Computed values

rev-vdW-DF2 gives Ta in place of one Si atom 2.1 Å below the Sc-terminated ScSi(010) surface (axes c < a < b, Ta relaxes off the site) (remark: this method missed its lab check on pure metals; a host atom moved far off its site; reference state: run without spin, though it may be magnetic) a segregation energy relative to the equivalent site 5.4 Å below the surface (negative if this site is favored) of -0.57 eV.

PBEsol on r2SCAN geometries predicts that Sc_Zn at the (111) intrinsic stacking fault in ZnS (space group F-43m) (net charge +1 e) (remark: not checked against measurements) has a dopant segregation energy at the site closest to the fault plane, taken from the side of the polar fault with the lower dopant energy, negative values meaning segregation is favored of -0.053 eV.